{"compound": "Ir", "space_group": "Fm-3m, #225", "system": "unsupported (111) film with a thickness of 4 nm, made, 18 atomic layers, 300 K, current along [10-1]", "method": "PBEsol on rescaled r2SCAN geometries", "remark": "not checked against measurements; a lower magnetic state may have been missed", "ballistic electrical conductance per unit transverse length [G₀/nm]": 91.7, "Sharvin conductance per unit cross section G_Sh/A [×10¹⁵ S/m²]": 1.78, "area-normalized ballistic conductance relative to bulk": 0.872, "conductivity normalised by its bulk value at the same constant τ": 0.739}
{"compound": "Ru-Al compound RuAl", "space_group": "Pm-3m, #221", "system": "unsupported (111) film with a thickness of 0.78 nm, made, 9 atomic layers, both faces Al-terminated, 300 K, current along [1-21]", "method": "PBEsol on rescaled r2SCAN geometries", "remark": "not checked against measurements", "Sharvin conductance per unit width with E_F shifted by -0.2 eV [G₀/nm]": 7.51, "Sharvin conductance per unit width with E_F shifted by -0.1 eV [G₀/nm]": 6.42, "Sharvin conductance per unit width with E_F shifted by +0.1 eV [G₀/nm]": 5.44, "Sharvin conductance per unit width with E_F shifted by +0.2 eV [G₀/nm]": 6.45}
{"compound": "NiAl", "space_group": "Pm-3m", "system": "free-standing 4.05 nm thick (110) film, 20 atomic layers, 300 K, current along [001]", "method": "PBEsol on rescaled r2SCAN geometries", "remark": "not checked against measurements", "ballistic electrical conductance per unit transverse length [G₀/nm]": 48.6, "Sharvin conductance per unit cross section G_Sh/A [×10¹⁵ S/m²]": 0.930, "area-normalized ballistic conductance relative to bulk": 0.935, "conductivity normalised by its bulk value at the same constant τ": 0.822}
{"compound": "Rh", "space_group": "Fm-3m, #225", "system": "unsupported (110) film with a thickness of 1.21 nm, made, 9 atomic layers, 300 K, current along [1-10]", "method": "PBEsol on rescaled r2SCAN geometries", "remark": "not checked against measurements; functionals differ widely on its moments", "Sharvin conductance per unit width with E_F shifted by -0.2 eV [G₀/nm]": 25.2, "Sharvin conductance per unit width with E_F shifted by -0.1 eV [G₀/nm]": 26.5, "Sharvin conductance per unit width with E_F shifted by +0.1 eV [G₀/nm]": 27.2, "Sharvin conductance per unit width with E_F shifted by +0.2 eV [G₀/nm]": 28.4}
{"compound": "Al-Sc compound Al3Sc", "space_group": "Pm-3m, #221", "system": "unsupported (111) film with a thickness of 1.18 nm, made, 5 atomic layers, with 3.5 Cl atoms/nm² adsorbed in an ordered layer on the top face, 300 K, current along [1-21]", "method": "PBEsol on rescaled r2SCAN geometries", "remark": "not checked against measurements", "ballistic electrical conductance per unit transverse length [G₀/nm]": 4.30, "Sharvin conductance per unit cross section G_Sh/A [×10¹⁵ S/m²]": 0.283, "area-normalized ballistic conductance relative to bulk": 0.500, "conductivity normalised by its bulk value at the same constant τ": 0.184, "ballistic conductance normalised by that of the bare film for the same transport direction": 0.811}
{"compound": "CoSi2", "space_group": "Fm-3m", "system": "free-standing 0.61 nm thick (111) film, 6 atomic layers, both faces Si-terminated and cut 0.77 Å above the next Co layer, 300 K, current along [10-1]", "method": "RPBE on rescaled r2SCAN geometries", "remark": "not checked against measurements", "Sharvin conductance per unit width with E_F shifted by -0.2 eV [G₀/nm]": 9.89, "Sharvin conductance per unit width with E_F shifted by -0.1 eV [G₀/nm]": 9.22, "Sharvin conductance per unit width with E_F shifted by +0.1 eV [G₀/nm]": 7.21, "Sharvin conductance per unit width with E_F shifted by +0.2 eV [G₀/nm]": 6.18}